[r²SCAN] In vacancy near the interface of Al2O3 on In-terminated InP(001), 9.4 Å into the InP from interface 2, the lower cation-terminated (001) face of InP against Al2O3, at a site bonded to 4 P (remark: one site in one model; a metastable level in HSE06; the defect moves or rebonds away from this site; the same calculation in HSE06 missed its lab check): transition level above valence band of InP (+1/0) = 0.90 eV, transition level above valence band of InP (-1/-2) = 0.53 eV
[r²SCAN] vacancy on the P site near the interface of HfO2 and In-terminated InP (001), 4.9 Å into the InP from interface 2, the lower cation-terminated (001) face of InP against HfO2, at a site bonded to 4 In (remark: one site in one model; a metastable level in HSE06; the same calculation in HSE06 missed its lab check): transition level above valence band of InP (+1/0) = 0.71 eV, transition level above valence band of InP (0/-1) = 0.46 eV